Simulation summary

[DFT (PBEsol)] SrCaAuN (No. 63): bulk modulus B = 59 GPa
[MEAM (force field)] Mn3Fe9Co2Ni (No. 8): bulk modulus B = 171 GPa
[DFT (PBEsol)] Y2Ag2MgGa2 (No. 12): bulk modulus B = 75 GPa
[PET-OMat-S (machine-learned potential)] MnPd3Pt2 (No. 5) (remark: not the ground state): bulk modulus B = 120 GPa
[SevenNet-0 (machine-learned potential)] Y4Cd2MgZnAs4O4 (I-42m): bulk modulus B = 67 GPa
[DFT (PBEsol)] BaScAs (P4/nmm): bulk modulus B = 24 GPa
[SevenNet-0 (machine-learned potential)] RuFeP4 (No. 10): bulk modulus B = 164 GPa
[PET-OMAD-S (machine-learned potential)] Mg2LaAu4Zn (R-3m): bulk modulus B = 81 GPa
[PET-OMat-S (machine-learned potential)] Sc5Sb4Bi (No. 71): bulk modulus B = 61 GPa
[DFT (PBEsol)] V2Ir3Al (No. 123): bulk modulus B = 279 GPa
[DFT (PBEsol)] Hf3SiO8 (No. 71): bulk modulus B = 233 GPa
[DFT (PBEsol)] Ti2TaSi5Ge (No. 1): bulk modulus B = 164 GPa